DFT results

At the GGA-PBEsol level, the (010) surface of MgZn6Ga2 [Immm] (7.4 Å film) shows a near-Fermi-level density of states (DOS, window half-width ≈ 0.2 eV) of 0.381 states/eV per atom.
At the r²SCAN level, the (100) facet of tetragonal YVGe [P4/nmm, tetragonal] (3.9 Å film) (remark: doubtful) shows a near-Fermi-level density of states (DOS, window half-width ≈ 0.2 eV) of 0.583 states/eV per atom and a max. atomic spin moment m_s of 0.923 μB.
According to HSE, the (101) facet of tetragonal ScNi2Cu4 [I4/mmm, tetragonal] (11.2 Å film) has a near-Fermi-level density of states (DOS, window half-width ≈ 0.2 eV) of 0.401 states/eV per atom.
According to GGA-PBEsol, the (110) facet of D03 Fe3Ge (4.0 Å film) has a near-Fermi-level density of states (DOS, window half-width ≈ 0.2 eV) of 1.031 states/eV per atom, a spin polarization near the Fermi level of -49.07 % and a max. atomic spin moment m_s of 2.644 μB.
At the HISS level, the (110) facet of tetragonal Y2ScZn [P4mm, tetragonal] (9.7 Å film) shows a near-Fermi-level density of states (DOS, window half-width ≈ 0.2 eV) of 0.877 states/eV per atom.
According to r²SCAN, the (101) facet of tetragonal Ti3Cu2Ga [P4/mmm, tetragonal] (10.8 Å film) has a near-Fermi-level density of states (DOS, window half-width ≈ 0.2 eV) of 1.248 states/eV per atom.
According to v2-sregTM, the (0001) facet of hexagonal HfGe2 [P6222, hexagonal] (21.0 Å film) has a near-Fermi-level density of states (DOS, window half-width ≈ 0.2 eV) of 0.450 states/eV per atom.
According to r²SCAN+SOC, SrMgLaIn [P4mm] has a near-Fermi-level density of states (DOS, window half-width ≈ 0.2 eV) of 0.702 states/eV per atom and an average electron speed at the Fermi level of 3.252 10⁵ m/s.